First-principles data

In$_4$AlN$_3$P$_2$ [Cm] | hybrid DFT (HSE06) | near-Fermi-level density of states (DOS, window half-width ≈ 0.2 eV) 0.020 states/eV per atom
NbMo$_5$ [P$\bar{3}$m1] | HSE12s | near-Fermi-level density of states (DOS, window half-width ≈ 0.2 eV) 0.454 states/eV per atom
Ba$_2$SrIrSe$_6$ [Fm$\bar{3}$m] | TM | near-Fermi-level density of states (DOS, window half-width ≈ 0.2 eV) 1.402 states/eV per atom
Ir$_8$AgAu [P2/m] | vdW-DF3-opt1 | near-Fermi-level density of states (DOS, window half-width ≈ 0.2 eV) 0.934 states/eV per atom